First-principles data

HfZr2TiCu2 (P4mm); r²SCAN; main component Vzz of the EFG tensor at Hf 1.81 ×10²¹ V/m²; ηQ(Hf) 0.00; magnitude of the Hf quadrupole coupling constant 147 MHz; maximum hafnium nuclear quadrupole resonance (NQR) frequency 31.5 MHz; main component Vzz of the EFG tensor at Ti 1.26 ×10²¹ V/m²; ηQ(Ti) 0.00